When the recoil ejection of SiCl from the surface of dimerized Si(100) (2×1) with a single Cl chemisorbed on every dimer atom (SiCl fragment recoiling as a whole at 9.442 eV, direction 25° from the outward surface normal with azimuth drawn at random among open ones, held by 3 Si-Si bonds, Si 1.94 Å down from the highest atom, 1.18 nm² cell, 0 K, one trajectory) is calculated with r²SCAN molecular dynamics, the magnetic moment summed over the atomic spheres of the SiCl at 11.48 fs is 0.00 Bohr magnetons, the magnetic moment summed over the atomic spheres of the SiCl at 24.11 fs is 0.00 Bohr magnetons, the magnetic moment summed over the atomic spheres of the SiCl at 39.02 fs is 0.00 Bohr magnetons, the magnetic moment summed over the atomic spheres of the SiCl at 58.67 fs is 0.00 Bohr magnetons, the magnetic moment summed over the atomic spheres of the SiCl at 83.4 fs is 0.08 Bohr magnetons and the magnetic moment summed over the atomic spheres of the SiCl at 111.89 fs is 0.19 Bohr magnetons.